Calculated properties

At the PBEsol ΔSCF on r²SCAN+rVV10 geometries level, a C atom (in C5H7O2, which has no bond to the surface; bonded to 3 H and C; one of 2 alike) of reacted acetylacetone (enol) (split into C5H7O2 (with no bond to the surface) and H (on N)) on β-Si3N4(0001) with 6.0 NH2 and 6.0 NH per nm² (coverage 0.67 per nm²) (remark: its lab check passed, but had no case like this; other products may be lower) shows a C 1s core ionization energy (relative to the vacuum level of the surface with no adsorbate, calibrated using one experimental peak) of 288.92 eV.
At the ωB97M-V/SMD//B3LYP-D4 level, H3PO4-assisted hydrolysis of the Si–N bond in the silicon nitride cluster model Si(NHSiH3)(NH2)2-NHSiH3 in aqueous solution (3 further explicit waters, etchant at 1 mol/L, associative path) (remark: this method missed its lab check; probably overstates the barrier, as another protonated group would leave first; ωB97M-V's Si-N barriers are far below those from measured etch rates) shows an activation free energy at 25 °C (largest rise from the reactants or any earlier minimum) of 35.2 kJ mol⁻¹ and a log10 of the pseudo-first-order Eyring rate constant per bond in s⁻¹ at 25 °C and 1 mol/L etchant of 6.6.
According to r²SCAN+rVV10, the 180° polarization domain wall on (10-10) in wurtzite-structure Al0.667Gd0.333N (the zigzag inversion boundary IDB*, one random arrangement of 216 sites) has an average bond length of Al in the domain interior of 1.934 angstrom, an average bond length of Gd in the domain interior of 2.298 angstrom, a lav(Al), domain wall of 1.925 angstrom and a lav(Gd), domain wall of 2.277 angstrom.
At the PBEsol on r²SCAN geometries level, scandium on the aluminum sublattice at an SISF on (111) in scandium trialuminide (Al3Sc) (Pm-3m) (with a shift of 1/3[-1-12]) (remark: not checked against measurements) shows an E_seg at the site nearest the fault plane, negative for binding of -0.134 eV and a segregation energy at the lowest-energy site near the fault (negative = bound) of -0.170 eV.
According to r2SCAN meta-GGA, an O atom (bonded to 2 In and 2 Zn; 2.78 Å from the defect) at an O vacancy (charge 0; the missing O was bonded to 1 In and 3 Zn; nearest metals Zn at 1.6 Å, In at 1.6 Å, Zn at 2.3 Å, Zn at 3.0 Å and Zn at 3.1 Å) in a-InGaZnO4 (low density, 4.75 g/cc) (remark: such values missed their lab check; a learned potential made the glass; includes a lasting rearrangement of the glass) has a ¹⁷O NMR quadrupolar coupling parameter C_Q of 2.32 MHz and a quadrupolar asymmetry parameter ηQ of 0.64.
At the RPBE//rev-vdW-DF2 level, the reaction HCOOH* → CHOH* + O* on Mo(110) precovered with 6.2 O per nm² (1.12 nm² cell) (remark: not checked against measurements; the layer rearranges into a higher form than its reference, and a lower one may exist) shows a reaction energy for separately adsorbed reactants and products of -0.83 eV.
According to optB88-vdW//r²SCAN+rVV10, dichlorobis(cyclopentadienyl)hafnium adsorbed on a full inhibitor layer of butanethiol (bound by BuSH + OH* → C4H9S* + H2O; 3.3 per nm²), less one molecule per cell, on amorphous HfO2 film surface with an areal OH density of 6.7/nm² (1.19 nm² cell) (remark: not checked against measurements; one patch of a glass that a learned potential made) has a molecular adsorption energy (negative if bound) of -1.07 eV.
At the harmonic transition-state theory on optB88-vdW//rev-vdW-DF2 level, cyclo[C(CCHO)CCHCHCH]* → cyclo[C(CCO)CCHCHCH]* + H* on Rh(211) (remark: the same calculation in rev-vdW-DF2 missed its lab check on barriers) shows a log10 kf(200 °C) in s⁻¹ of 6.9, a log10 kf(300 °C) in s⁻¹ of 8.1, a log10 kf(400 °C) in s⁻¹ of 8.9 and a log10 of the backward rate constant in site⁻¹ s⁻¹ at 300 °C and unit coverages of 5.9.
According to LAK on r²SCAN geometries, an In atom (bonded to 4 O at 2.01 to 2.06 Å) in a-InGaZnO (In:Ga:Zn = 10:1:1) (defect-free, quenched sample 4) (remark: such values missed their lab check, which had only other elements; a learned potential made the glass; the sign means little, as η is near 1) has a QCC C_Q for In-115 of 84 MHz.
According to PBE0-D3(BJ)//ωB97X-D3(BJ), the unimolecular gas-phase decomposition of Ir(SiH3)(CO)2 to Ir(SiH3)(CO) + CO (remark: not checked against measurements) has a bond dissociation energy (BDE) at 0 K of 2.18 eV.
At the r²SCAN+rVV10 level, TiBr4 adsorbed on Ru(0001), with a full layer of H in fcc hollows (coverage 0.99 per nm², intact) shows an adsorbate net charge from Bader analysis of -0.03 e and an adsorbate-induced work-function shift, Δφ of -0.01 eV.
According to r2SCAN meta-GGA, a F-on-O substitution in ferroelectric lithium metatantalate (R3c) has a Bader charge on F for defect charge state q = +1 of -0.82 e.
At the HSE06 on r²SCAN geometries level, an O atom (bonded to 3 In and 1 Ga; 2.69 Å from the defect) at interstitial H (charge -1; as H on metal; nearest metals In at 1.8 Å, In at 2.2 Å, In at 2.5 Å, In at 3.0 Å and In at 3.2 Å) in amorphous In-Ga oxide (In:Ga = 2:1) (remark: such values missed their lab check; a learned potential made the glass; usually not the lowest form at this charge; includes a lasting rearrangement of the glass) shows a ¹⁷O NMR quadrupolar coupling parameter C_Q of -2.51 MHz.
At the ωB97M-V//ωB97X-D3(BJ) level, gaseous TaCl4(NHMe) (name: tetrachloro(methylamido)tantalum) shows a change in cation energy upon geometry optimization from the neutral structure of -1.18 eV and an anion relaxation energy (E_relaxed − E_neutral geometry) of -0.27 eV.
At the r²SCAN+rVV10 level, interstitial H near the interface of amorphous HfO2 on monolayer WSe2 (6.7 Å into the amorphous HfO2 from interface 2, bonded to 1 O at charge +1, bonded to 2 Hf at charge -1, Fermi level at the VBM of monolayer WSe2, against H2 molecules) (remark: one site in one model; not checked against measurements) shows a ΔEf, charge state +1 of -0.39 eV and a ΔEf, charge state -1 of 1.86 eV.
According to r2SCAN meta-GGA, AlN with 33.3% cation-site Gd doping in the layered-hexagonal (h-BN-type) phase, layers held planar (clamped to the wurtzite phase's (0001) plane at +2% biaxial strain, one quasi-random Al32Gd16N48 cell) (remark: not checked against measurements) has a cell parameter a of 3.423 angstrom and a cell length c of 4.934 angstrom.